RPBE on rescaled r2SCAN geometries gives an O interstitial defect in tetragonal Mo1 Si2 (I4/mmm) (1 bar O2 atmosphere, in the absence of compound formation) (remark: not checked against measurements) a log10 of the oxygen solubility (atoms per host atom) at 100 °C of -24.6, a log10 of the oxygen solubility (atoms per host atom) at 400 °C of -15.8 and a log10 of the oxygen solubility (atoms per host atom) at 800 °C of -11.6.
PBEsol on rescaled r2SCAN geometries gives an O interstitial defect in hexagonal B2 Zr1 (P6/mmm) (in 1 bar H2O + 1 bar H2, provided no compound precipitates) (remark: not checked against measurements) a log10 of the oxygen solubility (atoms per host atom) at 100 °C of -54.2, a log10 of the oxygen solubility (atoms per host atom) at 400 °C of -31.0 and a log10 of the oxygen solubility (atoms per host atom) at 800 °C of -20.1.
PBEsol on rescaled r2SCAN geometries gives an O interstitial defect in hexagonal Si2 V1 (P6222) (1 bar O2 atmosphere, in the absence of compound formation) (remark: not checked against measurements) a log10 of the oxygen solubility (atoms per host atom) at 100 °C of -6.6, a log10 of the oxygen solubility (atoms per host atom) at 400 °C of -5.7 and a log10 of the oxygen solubility (atoms per host atom) at 800 °C of -5.2.
r2SCAN+rVV10 on rescaled r2SCAN geometries predicts that an O interstitial defect in hexagonal Si2 Ta1 (P6222) (1 bar O2 atmosphere, in the absence of compound formation) (remark: not checked against measurements) has a log10 of the oxygen solubility (atoms per host atom) at 100 °C of -2.6, a log10 of the oxygen solubility (atoms per host atom) at 400 °C of -3.5 and a log10 of the oxygen solubility (atoms per host atom) at 800 °C of -3.9.